Calculated properties

formula	system	functional	remark	C44 [GPa]	C55 [GPa]	C66 [GPa]
Si-substituted Pca2₁ ZrO2, 6.25% of cation sites	film orientation (001), biaxial strain -2%, alloy model: one Zr30Si2O64 SQS, domain state: single, tensor axes: 1 = long axis, 3 = P direction from the fluorite reference	r²SCAN	not checked against measurements	76	45	101
polar o-phase of ZrO2 (space group Pca2_1) doped with V at 12.5% of cation sites and charge-balanced by vacancies on 3.12% of cation sites	σ = 0, Zr27V4O64 SQS (one configuration), monodomain, direction 1 = longest axis, direction 3 = +P defined from the fluorite structure	r2SCAN+rVV10	not checked against measurements	65	49	78
Ti-substituted Pca2₁ HfO2, 6.25% of cation sites	film orientation (001), biaxial strain -1%, alloy model: one Hf30Ti2O64 SQS, domain state: single, tensor axes: 1 = long axis, 3 = P direction from the fluorite reference	r²SCAN	not checked against measurements	96	95	143
vacancy-compensated Eu-doped Pca2₁ Hf0.5Zr0.5O2, Eu on 6.25% of cation sites and vacancies on 1.56% of O sites	σ = 0, Hf15Zr15Eu2O63 SQS (one configuration), monodomain, direction 1 = longest axis, direction 3 = +P defined from the fluorite structure	HSE	not checked against measurements	88	74	112
polar orthorhombic (Pca21) Hf0.5Zr0.5O2 with Pb on 6.25% of the cation sites and compensating vacancies on 3.12% of the O sites	stress-free, one quasi-random Hf15Zr15Pb2O62 cell, single domain, axis 1 the long one and 3 along the polarization as counted from fluorite	DFT-LDA	not checked against measurements	85	87	111
vacancy-compensated Y-doped Pca2₁ ZrO2, Y on 6.25% of cation sites and vacancies on 1.56% of O sites	film orientation (001), biaxial strain -1%, alloy model: one Zr30Y2O63 SQS, domain state: single, tensor axes: 1 = long axis, 3 = P direction from the fluorite reference	r²SCAN	not checked against measurements	82	78	116
Pca2₁ Hf0.5Zr0.5O2 with Gd on 6.25% and Ta on 6.25% of the cation sites	σ = 0, Hf14Zr14Gd2Ta2O64 SQS (one configuration), monodomain, direction 1 = longest axis, direction 3 = +P defined from the fluorite structure	r²SCAN	not checked against measurements	88	83	123
Pca2_1 Hf0.5Zr0.5O2:Al with 6.25% Al on the cation sublattice and 1.56% compensating plus 1.56% uncompensated V_O on the O sublattice	σ = 0, Hf15Zr15Al2O62 SQS (one configuration), monodomain, direction 1 = longest axis, direction 3 = +P defined from the fluorite structure	HSE	not checked against measurements	77	58	103
Sn-substituted Pca2₁ ZrO2, 18.8% of cation sites	σ = 0, Zr26Sn6O64 SQS (one configuration), monodomain, direction 1 = longest axis, direction 3 = +P defined from the fluorite structure	GGA-PBEsol	not checked against measurements	77	60	105
Hf0.5Zr0.5O2 (polar orthorhombic, Pca2_1) co-doped with Y on 6.25% and Ti on 3.12% of cation sites, with charge-compensating vacancies on 1.56% of the O sublattice	σ = 0, Zr15Hf14Y2TiO63 SQS (one configuration), monodomain, direction 1 = longest axis, direction 3 = +P defined from the fluorite structure	DFT-LDA	not checked against measurements	81	83	120
Hf0.5Zr0.5O2 in the polar orthorhombic Pca2_1 phase	σ = 0, Hf16Zr16O64 SQS (one configuration), monodomain, direction 1 = longest axis, direction 3 = +P defined from the fluorite structure	HSE	not checked against measurements	95	88	130
Ga,F-codoped polar orthorhombic ZrO2 (Pca2₁) with Ga on 3.12% of cation sites and F on 1.56% of anion sites	σ = 0, Zr31GaO63F SQS (one configuration), monodomain, direction 1 = longest axis, direction 3 = +P defined from the fluorite structure	HSE	not checked against measurements	84	74	114